Compound	Space group	Case	Method	Remark	Result
Pt$_9$Pd$_2$Au	#123	-	PBEsol	-	density of states within about 0.4 eV of the Fermi level 1.428 states/eV per atom
YSc$_3$Cu$_4$	#123	tantalum-for-scandium substitution (site 3 of 3), substituted fraction x = 1/12	r²SCAN+SOC	-	substitution energy 1.16 eV
ZnHfO$_3$	#62	-	r2SCAN	-	energy of formation -2.91 eV/atom
beta-Si$_3$N$_4$	#176	lithium-for-silicon substitution, substituted fraction x = 1/18	LDA	doubtful: it includes the strain energy of another functional's geometry	substitution energy 7.68 eV
SnPtGe	#216	neutral germanium vacancy, supercell of 24 atoms	AM05	-	density of states within about 0.4 eV of the Fermi level 0.365 states/eV per atom
Sr$_3$Al$_2$Sn$_2$	#71	-	HSE12s	-	calculated band gap 0.00 eV
Mg2Zn3S5	I-4m2	(100) surface, 5.8 Å film	HSE06	-	surface energy 0.56 J/m2
BaAu$_2$SnS$_4$	#20	bismuth-for-tin substitution, substituted fraction x = 1/4	r2SCAN	-	substitution energy 1.40 eV
ordered Cd$_{0.375}$Zn$_{0.625}$O	#156	aluminum-for-zinc substitution (site 5 of 5), substituted fraction x = 1/15	r²SCAN+rVV10	-	substitution energy -3.57 eV
SrCaPtAl	R3m	Au substituting for Pt, 7.69% Au	PBEsol	-	density of states within about 0.4 eV of the Fermi level 0.790 states/eV per atom
ordered Ba$_{0.5}$Sr$_{0.5}$CaZnN$_2$	#38	-	PBEsol	-	hole mass (harmonic mean over directions) 0.679 m_e; shear modulus (Hill average) 30.53 GPa; Young's modulus (Hill average) 79.95 GPa; highest zone-centre vibration of the computed cell 689.7 cm⁻¹; energy of mixing from SrCaZnN2 and BaCaZnN2 in the I4mm structure 11.88 meV/atom; Poisson's ratio (Hill average) 0.309
K$_2$AgCuF$_6$	#139	-	PBEsol	-	density of states within about 0.4 eV of the Fermi level 0.314 states/eV per atom